At the DFT-PBEsol level, the (0001) surface of Zr3CN [R-3] (21.1 Å film) shows an average DOS within approximately ±0.2 eV of the Fermi level of 0.697 states/eV per atom.
According to PBE+D3(BJ), PtAs2 [P-3m1] has an a-axis length of 3.573 Å and a c-axis lattice parameter of 4.886 Å.
According to DFT-PBEsol, In substituting for Si (site 1 of 2) in TaSiC2 [P3m1] (1 in 8) has an average DOS within approximately ±0.4 eV of the Fermi level of 0.206 states/eV per atom.
At the DFT-PBEsol level, In(Sn) (site 2 of 2) in orthorhombic GeO8SiSn2 [Cmm2, orthorhombic] (1 of 8 replaced) shows a calculated largest eigenvalue gap in the neighborhood of the Fermi level of 1.529 eV and a calculated HOMO-LUMO energy gap ΔE_HL of 0.000 eV.
At the PET-OMat-S (machine-learned potential) level, the (11-20) hexagonal AlHf surface [P-6m2, hexagonal] (slab thickness = 6.1 Å) shows a surface energy γ of 1.35 J m⁻².
At the DFT-r2SCAN level, a two-dimensional (2D) nanosheet of S3Ti shows an E_vac − E_CBM of 5.04 eV.
According to DFT (LDA), the (010) surface of AuCuSn2 [Pnnm] (14.4 Å film) has an average DOS within approximately ±0.2 eV of the Fermi level of 0.432 states/eV per atom.
According to r2SCAN+rVV10, MoWN2 [P-6m2] has an average DOS within approximately ±0.4 eV of the Fermi level of 0.546 states/eV per atom.
According to DFT-PBEsol, the (010) orthorhombic CoFe surface [Cmmm, orthorhombic] (slab thickness = 15.9 Å) has a mean NN distance of 2.395 Å, a geometric slab thickness excluding atomic radii of 14.02 Å and a minimum nearest-neighbour distance of 2.346 Å.
According to DFT-PBE, the (100) tetragonal O4TiW surface [I-4m2, tetragonal] (slab thickness = 5.9 Å) has a surface energy γ of 1.17 J m⁻².
At the HSE06@PBE level, neutral Si(Sn) (site 2 of 3) in monoclinic N8Si3Sn3 [Pm, monoclinic] (28-atom simulation cell) shows a calculated largest eigenvalue gap in the neighborhood of the Fermi level of 2.965 eV and a calculated HOMO-LUMO energy gap ΔE_HL of 2.965 eV.
At the DFT-r2SCAN level, monoclinic InN4Sc3 [P2/c, monoclinic] shows an a-axis length of 5.561 Å, a b lattice parameter of 6.438 Å, a c-axis lattice parameter of 5.581 Å, a density of 5.389 g/cm³, a mean NN distance of 2.232 Å and a ∠(a, c) of the conventional cell of 109.5 °.
At the r2SCAN+D3(BJ)-ATM level, Se(As) (6-fold site) in monoclinic As2S3 [C2/m, monoclinic] (1 of 12 replaced) (remark: doubtful: it includes the strain energy of another functional's geometry) shows a ΔE_sub of 1.70 eV.
According to GLLB-SC, Zn3CS [R32] has a calculated largest eigenvalue gap in the neighborhood of the Fermi level of 2.747 eV and a calculated HOMO-LUMO energy gap ΔE_HL of 2.747 eV.
At the DFT-HSE06 level, a two-dimensional (2D) nanosheet of monoclinic Bi4GeS8Sn [C2/m, monoclinic] (2-layer slab) shows a calculated smallest valence-to-conduction band gap at the same k-point of 1.180 eV.
According to DFT-PBEsol, a two-dimensional (2D) nanosheet of GaTe has a mean in-plane stiffness (2D Young's modulus) of 58.72 N/m.
At the DFT-PBEsol level, Sn(Ga) (site 1 of 2) in trigonal AlAs4Ga2In [P3m1, trigonal] (dopant: Sn, 12.5%) shows an a-axis length of 4.114 Å, a c-axis lattice parameter of 13.47 Å, a doped-site bond distance d_avg, averaged over the 4 nearest neighbours of 2.648 Å and a change in cell volume per atom of 1.865 %.
At the DFT-r2SCAN level, B20 NiSi shows an a-axis length of 4.464 Å.
According to DFT-r2SCAN, trigonal CdHgSSe [P3m1, trigonal] has a volume per atom of 27.5 Å3/atom.
At the DFT-PBE level, SnGe3SeSTe2 [Pm] shows an average distance from Se to its 3 nearest neighbors of 2.749 Å and an average distance from S to its 3 nearest neighbors of 2.520 Å.
At the DFT-PBE level, orthorhombic IrMgMn2 [Ama2, orthorhombic] (remark: not the ground state) shows a volume per atom of 15.1 Å3/atom.
At the DFT-HSE06 level, Zn(Cd) (next to 1 Se and 3 Te) in trigonal Cd2HgSeTe2 [P3m1, trigonal] (1 of 8 replaced) shows a calculated largest eigenvalue gap in the neighborhood of the Fermi level of 0.427 eV and a calculated HOMO-LUMO energy gap ΔE_HL of 0.427 eV.
At the DFT-PBE level, HfZrSi2O8 [I-4m2] shows an a-axis length of 6.666 Å and a c-axis lattice parameter of 6.030 Å.
At the DFT-r2SCAN level, B(C) in a sheet of C (dopant: B, 12.5%) shows an electron work function of 5.53 eV.